First-principles data

gas-phase dissociative electron attachment e⁻ + Ir(EtCp)(CO) → Ir(CO)⁻ + EtCp; ωB97M-V//ωB97X-D3(BJ) (remark: not checked against measurements; a ground state's spin is unsure); minimum energy thermochemically required for the reaction at 0 K: 2.31 eV
loss of F⁻ from PHF2 on gas-phase electron attachment to leave neutral PHF; CCSD(T)//ωB97X-D3(BJ) (remark: not checked against measurements); minimum energy thermochemically required for the reaction at 0 K: 1.85 eV
F⁻ + IF6⁺ ion-pair channel of gas-phase IF7 under electron impact; PBE0-D3(BJ)//ωB97X-D3(BJ) (remark: not checked against measurements); minimum energy thermochemically required for the reaction at 0 K: 8.61 eV
gas-phase ion-pair formation e⁻ + HfCl3(NHtBu) → HfCl2(NHtBu)⁺ (rearranged) + Cl⁻ + e⁻; ωB97M-V//ωB97X-D3(BJ) (remark: not checked against measurements); minimum energy thermochemically required for the reaction at 0 K: 8.14 eV